First-principles data

When Pb$_2$Ge$_2$Se$_3$Te$_3$ (space group No. 8) is calculated with DFT (r2SCAN) (remark: doubtful: it includes the strain energy of another functional's geometry), the energy of formation is -0.13 eV/atom.
When Ru2GeSi (space group P21) is calculated with PET-OMAD-S (machine-learned potential), the energy of formation is -0.51 eV/atom.
We ran DFT-PBE on Hf$_2$TiSiO$_8$ (space group No. 119) and found that its energy of formation is -3.21 eV/atom.
We ran SevenNet-0 (machine-learned potential) on LuAsS$_4$ (space group No. 141) and found that its energy of formation is -0.75 eV/atom.
When Li$_2$BiNbO$_6$ (space group No. 148) is calculated with vdW-DF-cx (remark: doubtful: it includes the strain energy of another functional's geometry), the energy of formation is -1.92 eV/atom.
We ran PET-OMat-S (machine-learned potential) on CrGe$_2$SeS$_2$ (space group No. 71) and found that its energy of formation is -0.23 eV/atom.
When GaInO$_3$ (space group No. 161) is calculated with LAK (remark: doubtful: it includes the strain energy of another functional's geometry), the energy of formation is -2.06 eV/atom.
When PtCuTeS (space group No. 119) is calculated with DFT-PBEsol, the energy of formation is -0.04 eV/atom.
We ran r²SCAN+D3(BJ) on InAlAs$_2$ (space group No. 8) (remark: doubtful: it includes the strain energy of another functional's geometry) and found that its energy of formation is -0.47 eV/atom.
When Ge$_2$SSe (space group No. 11) is calculated with LAK (remark: doubtful: it includes the strain energy of another functional's geometry), the energy of formation is -0.19 eV/atom.
We ran DFT-PBE on Hf$_2$TaC$_3$ (space group No. 71) and found that its energy of formation is -0.93 eV/atom.
When Pb2SSe (space group P4mm) is calculated with PET-OMAD-S (machine-learned potential), the energy of formation is -0.53 eV/atom.
When Zr$_3$CP (space group No. 161) is calculated with PET-OMAD-S (machine-learned potential), the energy of formation is -0.90 eV/atom.
When MgCdZn2O4 (space group P3m1) is calculated with DFT (LDA), the energy of formation is -1.88 eV/atom.
We ran PET-MAD-S 1.6 (machine-learned potential) on ZrTi$_2$N$_3$ (space group No. 71) and found that its energy of formation is -1.93 eV/atom.
We ran DFT (LDA) on Ni$_3$Zn$_3$Ge$_2$ (space group No. 25) (remark: doubtful: it includes the strain energy of another functional's geometry) and found that its energy of formation is -0.12 eV/atom.
When SrCuO$_2$ (space group No. 63) is calculated with optB86b-vdW (remark: doubtful: it includes the strain energy of another functional's geometry), the energy of formation is -1.93 eV/atom.
We ran DFT (LDA) on WVS4 (tungsten vanadium sulfide) (space group No. 187) (remark: doubtful: it includes the strain energy of another functional's geometry) and found that its energy of formation is -1.14 eV/atom.
When PdSeTe (space group No. 29) is calculated with DFT-PBEsol, the energy of formation is -0.32 eV/atom.
When Cu$_2$AgTeS$_3$Cl (space group No. 8) is calculated with AM05, the energy of formation is -0.14 eV/atom.
When Bi$_3$SbTe$_6$ (space group No. 6) is calculated with PET-MAD-S 1.6+D3(BJ) (machine-learned potential), the energy of formation is -0.26 eV/atom.
We ran PET-MAD-S 1.6 (machine-learned potential) on NaLiSn$_4$As$_4$ (space group No. 10) and found that its energy of formation is -0.28 eV/atom.
We ran DFT-PBE on Ca$_6$Ag$_6$As$_5$P (space group No. 174) (remark: doubtful: it includes the strain energy of another functional's geometry) and found that its energy of formation is -0.77 eV/atom.
We ran DFT-PBE on IrNi$_3$Ge$_2$Si$_2$ (space group No. 6) (remark: doubtful: it includes the strain energy of another functional's geometry) and found that its energy of formation is -0.42 eV/atom.